DFT results

1. Nowotny–Juza LiZnAs: HSE06, on the structure from r²SCAN+rVV10, of the electrons alone, at long wavelengths Δn (HSE06) 0.000, index of refraction calculated with HSE06 3.096